DFT results

When Na₅AuBrCl₃ [No. 8] is calculated with r2SCAN, the formation energy referenced to the C2/m phases of Na₅AuCl₄ and Na₅AuBr₄ is 2.904 meV/atom.